Formula; Symmetry; Case; Functional; Remark; ¹⁷⁷Hf isotropic hyperfine parameter a_iso [MHz]; ¹⁷⁷Hf anisotropic hyperfine parameter b (A∥ = a + 2b) [MHz]
HfO2; Pca21; Mg on Hf's site next to Ta on Hf's site, charge 0, spin 1/2, about C1 symmetry, nucleus: Hf with 7 O at 2.01 to 2.24 Å, 2.24 Å from the atom with the most spin; HSE; "this charge is never the stable one; the electron may be partly the host's own; the isotropic part lacks core polarization"; -15.7; -0.73